Computed values

| formula | case | theory | remark | isotropic ¹¹⁵In hyperfine coupling [MHz] | principal ¹¹⁵In hyperfine value (smallest in size) [MHz] | principal ¹¹⁵In hyperfine value (middle in size) [MHz] | principal ¹¹⁵In hyperfine value (largest in size) [MHz] |
|---|---|---|---|---|---|---|---|
| amorphous InGaZnO4 with a low mass density of 5.24 g cm⁻³ | In atom (neighbours O at 2.07, 2.08 and 2.15 Å; nearest metal Ga at 2.93 Å; 1.99 Å from the defect) with the most spin in its sphere at an O vacancy with one H 2.5 Å away (charge 0; as H on metal; the missing O was bonded to 1 In, 1 Ga and 1 Zn; the metals nearest to the vacant site are In at 2.0 Å, Zn at 2.2 Å, In at 2.6 Å, Ga at 3.1 Å and Zn at 3.1 Å) | r2SCAN | not checked against measurements; a learned potential made the glass; this method's Ga and In couplings were 30 to 70% too small in two measured radicals; the isotropic part lacks core polarization; this form is never the stable one in HSE06 | 4131 | 4012 | 4013 | 4368 |